Relaxed structures from a DFT study of interstitial C near the interface of SiO2 on the polar faces of 4H-SiC (model 3)

They can include metastable forms and reference structures, such as a clean host or a free molecule. Learned potentials proposed many of the starting structures, and made any amorphous part.

A periodic cell (C183H16O124Si238, charge +1, net moment 1 μB), relaxed in HSE06:
561
Lattice="10.6704 11.089 0 -11.524 11.089 0 -0.2774 0.1456 26.3739" pbc="T T T"
C 4.11 4.49 0.612
C 3.27 7.48 0.594
C 3.692 15.586 0.607
C 2.841 18.578 0.597
C -0.972 3.013 0.743
C -5.594 9.649 0.689
C 5.504 9.641 0.688
C -3.495 11.879 0.679
C 7.601 11.876 0.684
C -6.5 12.615 0.713
C 4.599 12.615 0.708
C -1.398 14.103 0.738
C -4.398 14.853 0.687
C 6.707 14.855 0.684
C 0.033 0.055 0.76
C 1.951 2.183 0.76
C 1.147 5.22 0.757
C -1.806 5.969 0.805
C -4.789 6.713 0.769
C 6.305 6.707 0.771
C 0.329 8.172 0.801
C -2.589 8.979 0.825
C 8.508 8.98 0.821
C -8.691 10.414 0.842
C 2.408 10.412 0.837
C -0.393 11.143 0.755
C 1.527 13.272 0.753
C 0.724 16.311 0.753
C -2.232 17.058 0.797
C -0.097 19.263 0.801
Si -7.817 13.838 1.249
Si 3.283 13.842 1.24
Si 0.721 3.498 1.35
Si -2.252 4.244 1.332
Si 2.859 5.738 1.273
Si -6.091 7.944 1.307
Si 5.005 7.938 1.309
Si -6.916 10.886 1.292
Si 4.183 10.884 1.287
Si -1.756 12.354 1.282
Si 9.34 12.353 1.286
Si -4.792 13.116 1.318
Si 6.307 13.117 1.316
Si 0.296 14.587 1.344
Si -2.681 15.332 1.326
Si -5.685 16.069 1.31
Si 5.418 16.072 1.307
Si 2.435 16.831 1.269
Si -0.11 6.457 1.378
Si -3.073 7.205 1.359
Si 2.026 8.658 1.377
Si -0.872 9.447 1.414
Si -3.925 10.184 1.373
Si 7.171 10.181 1.375
Si -0.536 17.546 1.374
Si -3.501 18.293 1.353
Si 1.597 19.75 1.383
Si -1.3 20.535 1.415
Si -9.904 11.634 1.632
Si 1.195 11.634 1.627
C 0.743 3.499 3.24
C -2.246 4.237 3.225
C 2.881 5.73 3.184
C -3.085 7.216 3.241
C -6.091 7.942 3.204
C 5.005 7.941 3.204
C -3.934 10.163 3.245
C 7.163 10.162 3.246
C -6.933 10.888 3.206
C 4.166 10.888 3.201
C -1.797 12.365 3.205
C 9.299 12.365 3.208
C -4.8 13.11 3.206
C 6.298 13.112 3.205
C -7.806 13.85 3.174
C 3.293 13.851 3.167
C 0.318 14.588 3.235
C -2.673 15.326 3.219
C -5.671 16.068 3.199
C 5.429 16.07 3.198
C 2.456 16.82 3.181
C -3.511 18.305 3.236
C -0.101 6.46 3.26
C 2.037 8.666 3.264
C -0.923 9.427 3.29
C -0.527 17.548 3.257
C 1.61 19.756 3.268
C -1.35 20.515 3.29
C -9.913 11.632 3.421
C 1.185 11.633 3.417
Si 2.455 4.002 3.832
Si -3.525 5.475 3.841
Si 4.58 6.215 3.833
Si 6.72 8.432 3.849
Si 5.871 11.388 3.848
Si -3.087 13.598 3.838
Si 8.009 13.599 3.84
Si -6.091 14.344 3.821
Si 5.007 14.346 3.82
Si 2.029 15.091 3.828
Si -3.952 16.564 3.836
Si 4.154 17.305 3.833
Si 0.307 1.794 3.911
Si -0.536 4.737 3.865
Si 1.608 6.945 3.873
Si -1.375 7.697 3.883
Si -4.378 8.433 3.852
Si -7.357 9.169 3.864
Si 3.74 9.17 3.862
Si 0.765 9.887 3.946
Si -2.221 10.653 3.876
Si 8.876 10.653 3.875
Si -5.226 11.386 3.85
Si -8.183 12.137 3.89
Si 2.915 12.139 3.886
Si -0.119 12.883 3.908
Si -0.962 15.825 3.861
Si 1.181 18.033 3.872
Si -1.801 18.785 3.88
Si 0.338 20.975 3.949
C 2.462 4.001 5.736
C -3.521 5.476 5.738
C 4.586 6.218 5.729
C -4.378 8.429 5.746
C 6.721 8.43 5.742
C -5.225 11.382 5.744
C 5.873 11.385 5.742
C -3.088 13.601 5.736
C 8.009 13.602 5.739
C -6.083 14.345 5.721
C 5.014 14.346 5.721
C 2.035 15.09 5.732
C -3.947 16.564 5.732
C 4.159 17.307 5.731
C 0.32 1.789 5.791
C -0.526 4.741 5.759
C 1.61 6.953 5.765
C -1.379 7.697 5.774
C -7.359 9.173 5.759
C 3.738 9.175 5.757
C 0.759 9.902 5.819
C -2.231 10.647 5.768
C 8.868 10.649 5.767
C -8.196 12.134 5.776
C 2.901 12.136 5.772
C -0.108 12.877 5.787
C -0.953 15.828 5.754
C 1.184 18.04 5.764
C -1.805 18.785 5.77
C 0.333 20.99 5.822
Si -4.8 13.11 6.346
Si 6.296 13.113 6.348
Si -5.658 16.073 6.343
Si 5.438 16.073 6.348
Si 0.758 3.515 6.383
Si -2.234 4.244 6.357
Si 2.888 5.723 6.371
Si -0.096 6.467 6.387
Si -3.09 7.201 6.367
Si -6.084 7.937 6.371
Si 5.015 7.938 6.365
Si 2.04 8.672 6.406
Si -0.955 9.416 6.412
Si -3.943 10.148 6.372
Si 7.156 10.15 6.366
Si -6.926 10.892 6.382
Si 4.171 10.896 6.38
Si -9.913 11.642 6.403
Si 1.184 11.643 6.403
Si -1.811 12.373 6.382
Si 9.286 12.375 6.383
Si -7.782 13.862 6.366
Si 3.314 13.864 6.366
Si 0.331 14.603 6.382
Si -2.661 15.332 6.352
Si 2.461 16.809 6.372
Si -0.522 17.553 6.384
Si -3.516 18.289 6.362
Si 1.614 19.758 6.409
Si -1.381 20.504 6.409
C -2.222 4.249 8.241
C -4.802 13.106 8.23
C 6.296 13.11 8.233
C 3.308 13.862 8.249
C -2.651 15.336 8.234
C -5.659 16.074 8.23
C 5.438 16.075 8.236
C -3.509 18.292 8.245
C 0.765 3.515 8.275
C 2.886 5.727 8.264
C -0.089 6.477 8.279
C -3.083 7.204 8.252
C -6.086 7.935 8.262
C 5.014 7.937 8.253
C 2.035 8.678 8.295
C -0.952 9.42 8.305
C -3.942 10.139 8.262
C 7.159 10.143 8.255
C -6.935 10.89 8.265
C 4.163 10.893 8.263
C -9.918 11.643 8.299
C 1.18 11.644 8.298
C -1.806 12.368 8.258
C 9.292 12.372 8.26
C -7.788 13.86 8.25
C 0.337 14.602 8.271
C 2.458 16.812 8.263
C -0.515 17.563 8.274
C 1.61 19.764 8.299
C -1.378 20.509 8.3
Si -3.938 3.755 8.833
Si -4.365 14.841 8.826
Si 2.042 2.281 8.911
Si -0.947 3.006 8.872
Si 4.157 4.489 8.874
Si 1.182 5.242 8.903
Si -1.797 5.981 8.877
Si -4.788 6.713 8.864
Si 6.311 6.713 8.856
Si 3.311 7.448 8.906
Si 0.331 8.198 8.943
Si -2.654 8.916 8.919
Si -5.654 9.658 8.888
Si 5.448 9.662 8.876
Si -8.638 10.401 8.915
Si 2.459 10.404 8.915
Si -0.533 11.147 8.928
Si 10.562 11.146 8.924
Si -3.513 11.87 8.858
Si 7.585 11.874 8.857
Si -6.517 12.621 8.863
Si 4.578 12.627 8.867
Si 1.616 13.372 8.915
Si -1.375 14.091 8.868
Si 3.728 15.577 8.883
Si 0.756 16.327 8.906
Si -2.222 17.068 8.871
Si 2.882 18.525 8.917
Si -0.096 19.283 8.938
Si -3.081 20.004 8.91
C -3.928 3.758 10.698
C -4.779 6.718 10.742
C -3.518 11.857 10.73
C 7.583 11.864 10.731
C -6.524 12.616 10.749
C -1.373 14.08 10.747
C -4.36 14.842 10.69
C -5.205 17.806 10.733
C -0.116 0.066 10.835
C -0.94 2.998 10.759
C 4.149 4.489 10.77
C 1.181 5.248 10.807
C -1.778 5.986 10.763
C 3.307 7.452 10.812
C -2.643 8.907 10.834
C -5.663 9.656 10.78
C 5.449 9.658 10.761
C -8.644 10.406 10.814
C 2.458 10.408 10.813
C -0.539 11.155 10.839
C 4.57 12.626 10.752
C -9.476 13.375 10.827
C 1.621 13.378 10.824
C 3.721 15.577 10.776
C 0.751 16.33 10.806
C -2.204 17.072 10.756
C 2.874 18.519 10.825
C -3.07 19.993 10.822
C 0.339 8.212 10.868
C -0.091 19.297 10.856
Si -2.212 4.253 11.309
Si -5.222 4.988 11.296
Si -4.796 13.109 11.271
Si 6.298 13.114 11.272
Si -2.639 15.336 11.296
Si -5.644 16.076 11.287
Si 0.748 3.523 11.396
Si 2.886 5.731 11.424
Si -3.076 7.162 11.43
Si -6.076 7.919 11.385
Si 5.033 7.93 11.371
Si -3.946 10.141 11.384
Si 7.16 10.144 11.373
Si -6.936 10.896 11.406
Si 4.176 10.896 11.385
Si -9.924 11.644 11.428
Si 1.181 11.651 11.434
Si -1.855 12.383 11.42
Si 9.245 12.386 11.421
Si -7.751 13.857 11.432
Si 0.314 14.606 11.404
Si -3.499 18.247 11.42
Si -0.089 6.481 11.454
Si -9.046 8.689 11.477
Si 2.052 8.702 11.491
Si -0.949 9.441 11.511
Si 3.336 13.869 11.463
Si 2.447 16.789 11.467
Si -0.512 17.565 11.453
Si -1.379 20.522 11.494
C -2.174 4.264 13.138
C -5.237 4.994 13.111
C -4.804 13.087 13.081
C 6.295 13.095 13.082
C -2.612 15.347 13.117
C -5.662 16.083 13.103
C 5.043 7.904 13.245
C 7.151 10.125 13.249
C 0.74 3.537 13.312
C -6.072 7.886 13.259
C -3.966 10.117 13.259
C -6.932 10.902 13.316
C 4.198 10.89 13.271
C -9.935 11.672 13.32
C 1.182 11.684 13.317
C -1.912 12.395 13.347
C 0.285 14.612 13.284
C -3.495 18.199 13.346
C 2.893 5.739 13.367
C -0.066 6.49 13.376
C -3.072 7.113 13.357
C -9.014 8.714 13.406
C 2.084 8.725 13.445
C 9.199 12.41 13.358
C -7.705 13.855 13.425
C 3.374 13.875 13.445
C 2.441 16.765 13.425
C -0.487 17.578 13.373
C -1.378 20.546 13.449
C -0.945 9.467 13.474
Si 0.256 1.808 13.831
Si 2.475 3.994 13.846
Si 4.663 6.172 13.833
Si -4.361 8.358 13.835
Si 6.755 8.368 13.822
Si -5.206 11.431 13.776
Si 5.905 11.433 13.763
Si -0.185 12.891 13.833
Si -3.234 13.749 13.841
Si -2.816 2.666 13.85
Si -0.573 4.771 13.897
Si -3.561 5.274 13.868
Si 2.936 12.118 13.913
Si -5.852 14.399 13.869
Si 5.224 14.397 13.873
Si -1.008 15.853 13.88
Si -3.979 16.36 13.858
Si 4.206 17.23 13.855
Si 1.633 7.002 14.026
Si -1.388 7.692 14.005
Si -7.247 9.158 13.96
Si 3.867 9.171 13.959
Si -10.305 9.958 14.02
Si -2.325 10.67 13.991
Si 8.786 10.67 13.981
Si -8.213 12.118 13.951
Si 1.964 15.005 14.031
Si 1.226 18.08 14.025
Si -1.81 18.771 13.996
Si 0.804 10.005 14.065
C -3.933 3.739 15.091
C -4.353 14.829 15.084
O 4.86 5.981 15.448
O 6.729 8.274 15.446
O -5.088 11.66 15.39
O 6.045 11.66 15.377
O -0.335 12.963 15.444
O 0.115 1.925 15.453
O -0.799 4.775 15.549
O -6.24 5.938 15.464
H -1.401 7.644 15.488
O -4.397 8.256 15.458
O 2.995 11.925 15.534
O -1.32 15.927 15.51
H -1.829 18.755 15.478
O -6.876 9.148 15.591
O 4.245 9.135 15.589
O -2.651 10.684 15.622
O 8.483 10.703 15.62
O -8.363 12.045 15.606
O 1.663 7.072 15.683
O -10.119 10.123 15.677
O 1.006 10.25 15.709
O 1.624 14.727 15.661
O 1.357 18.284 15.66
C 2.625 3.815 15.771
H -3.942 3.731 16.176
H -4.346 14.823 16.168
Si -3.993 11.106 16.446
Si 7.13 11.114 16.44
Si -5.55 8.744 16.483
Si 5.579 8.756 16.474
Si 0.588 13.744 16.508
Si -9.258 11.13 16.618
Si 1.964 11.261 16.587
O 2.052 3.306 16.703
Si 0.582 2.291 16.901
Si 4.753 6.072 17.049
Si -1.009 15.979 17.095
Si 4.285 17.133 17.06
Si -0.635 4.831 17.151
Si 1.821 6.666 17.245
Si 1.442 17.847 17.216
O -4.803 9.951 17.264
O 6.322 9.962 17.26
O 1.278 12.544 17.324
O 3.218 5.92 17.475
O -5.886 7.53 17.492
O 5.27 7.541 17.493
O -10.278 12.09 17.526
O -3.614 12.288 17.455
O 7.517 12.287 17.463
O -0.419 14.528 17.499
O 0.164 16.97 17.484
O 2.753 16.963 17.479
O 0.731 5.542 17.559
O -0.416 3.269 17.657
O -8.348 10.531 17.788
O 2.705 10.526 17.805
O -6.005 15.947 17.764
O 5.086 15.948 17.784
O -1.755 5.627 17.986
O -2.189 16.585 18.029
O 1.703 7.783 18.39
O 1.407 18.945 18.404
Si -3.911 12.752 18.951
Si 7.186 12.755 18.956
O -4.472 14.265 18.986
O 6.617 14.265 18.984
Si -5.777 15.196 19.18
Si 5.295 15.178 19.186
Si -8.496 10.535 19.412
Si 2.582 10.53 19.419
Si -1.891 17.371 19.445
O -0.999 18.742 19.418
Si -1.508 6.308 19.467
O -0.63 7.678 19.479
O 4.043 14.24 19.593
O -7.04 14.274 19.606
Si 0.885 8.214 19.736
O -4.992 11.777 19.673
O 6.112 11.773 19.675
Si 0.499 19.31 19.711
O -9.919 9.834 19.815
O 1.165 9.813 19.825
O -2.519 12.67 19.768
O 8.576 12.694 19.785
O -7.247 9.631 19.912
O 3.832 9.609 19.899
O -2.964 6.68 20.009
O -8.445 12.048 20.01
O -3.341 17.804 19.987
O 2.632 12.022 20.058
O -5.132 5.196 20.333
O -0.726 5.17 20.329
O -5.517 16.319 20.303
O -1.121 16.284 20.378
O -5.246 7.848 20.536
O 5.876 7.873 20.503
Si -7.665 13.28 20.737
Si 3.417 13.271 20.742
Si -4.357 6.531 20.803
Si -4.739 17.656 20.769
Si -6.321 8.944 21.047
Si 4.777 8.938 21.028
O 1.364 7.613 21.168
O 0.941 18.727 21.165
Si -5.237 11.696 21.284
Si 5.852 11.696 21.285
Si -2.454 12.749 21.375
Si 8.624 12.78 21.394
O -6.498 12.631 21.65
O -5.499 10.167 21.736
O 5.58 10.167 21.73
O 4.597 12.635 21.65
O -8.599 14.149 21.72
O 2.507 14.164 21.725
O -1.674 3.188 21.822
Si -0.747 4.501 21.804
O -2.05 14.233 21.802
Si -1.158 15.568 21.825
O 3.811 8.142 22.036
O -1.413 11.694 21.999
O 9.69 11.751 22.019
O -3.918 12.338 21.962
O 7.169 12.337 21.97
O 2.81 5.704 22.085
O -7.301 8.172 22.058
O 2.378 16.813 22.098
Si 2.479 7.277 22.299
O -4.4 17.474 22.342
Si 2.04 18.385 22.307
O 0.703 4.16 22.394
O -4.003 6.336 22.372
O 0.289 15.251 22.435
Si 2.303 4.258 22.605
Si 1.889 15.359 22.614
O -1.452 5.576 22.759
O -1.903 16.579 22.816
O -2.318 9.591 23.281
O 8.743 9.652 23.281
Si -2.847 5.966 23.43
Si -3.281 17.084 23.43
Si -1.594 11.03 23.454
Si 9.495 11.073 23.466
O 2.032 7.589 23.859
O 1.588 18.702 23.866
O -11.23 11.049 24.131
O -0.126 11.042 24.124
O 2.699 4.181 24.187
O 2.307 15.277 24.192
O -2.48 7.243 24.323
O -2.834 18.373 24.275
Si -3.038 8.724 24.441
Si -3.452 19.826 24.434
O -3.284 4.846 24.479
O 6.469 8.602 24.549
O -4.645 8.656 24.529
O -2.516 11.876 24.462
O 8.589 11.937 24.477
O -3.83 16.054 24.516
O -6.272 15.162 24.632
O 4.873 15.268 24.615
O -7.139 9.121 24.703
O 3.978 9.085 24.696
O -5.167 11.134 24.692
O 5.969 11.077 24.68
O -4.33 13.541 24.672
O 6.655 13.493 24.686
O 4.075 6.379 24.768
O 3.638 17.507 24.769
Si 3.902 4.798 25.113
Si -7.934 7.744 25.062
Si 3.177 7.713 25.058
Si 3.495 15.923 25.111
Si -5.719 9.693 25.208
Si 5.395 9.654 25.21
Si -3.936 12.087 25.2
Si 7.153 12.072 25.208
Si -4.781 14.967 25.21
Si 6.336 14.959 25.204
Si -10.705 11.49 25.583
Si 0.394 11.487 25.576
O 1.362 1.969 25.735
O 0.936 13.057 25.728
O -2.544 9.396 25.814
O 8.553 9.414 25.811
O -9.359 10.557 25.809
O 1.742 10.555 25.804
H -1.215 3.183 26.02
H 0.815 5.358 26.033
H -5.048 6.863 26.048
H -6.772 12.743 25.989
H 4.332 12.743 25.984
H -1.641 14.271 26.015
H 0.391 16.448 26.029
H -2.053 6.132 26.09
H 6.047 6.853 26.051
H 0.049 8.329 26.078
H -2.478 17.223 26.082
H -0.375 19.421 26.079
